Calculated properties

[PET-OMAD-S (machine-learned potential)] AlAs4In4P (space group No. 119): elastic constant C44 = 37.32 GPa, ν (Hill average) = 0.294, Vickers hardness HV from an empirical formula = 4.182 GPa, polycrystalline longitudinal elastic wave velocity vl = 4.309 km s⁻¹, transverse elastic wave velocity in the polycrystal = 2.326 km s⁻¹, Debye temperature from elastic constants = 259.3 K
[GAM] Be2STe (space group I-42d), +1.2% biaxial strain in the (001) plane: atomic volume = 19.1 Å3/atom
[BEEF-vdW] Cr5MoSi2 (space group No. 115): DOS within ~0.4 eV of EF = 0.723 states/eV per atom, excess enthalpy over a mechanical mixture of Pm-3n Mo3Si and Pm-3n Cr3Si = 38.77 meV atom⁻¹
[r²SCAN] Mg2S3TeZn2 (space group No. 38), -2.4% axial strain in the [010] direction: energy difference ΔE with respect to the unstrained lattice = 3.019 meV atom⁻¹, uniaxial stress (tension positive) = -1.742 GPa
[LDA] RbKCaH4 (space group I4mm): formation energy = -0.37 eV per atom
[LDA] LiAlS2 (space group P3m1): CBM effective mass = 0.56 m₀
[Stillinger-Weber (force field)] Cd4S6SeZn3 (space group No. 160), at a pressure of 2 GPa (remark: without LO-TO splitting): highest-frequency Γ mode without LO–TO splitting = 460 cm-1
[PBEsol] I3Rb2Tl (space group No. 71): isotropic shear modulus μ (Hill approximation) = 5.70 GPa, Young's modulus (Voigt–Reuss–Hill average) = 14.93 GPa, ν (Hill average) = 0.310, polycrystalline longitudinal elastic wave velocity vl = 2.130 km s⁻¹, transverse elastic wave velocity in the polycrystal = 1.117 km s⁻¹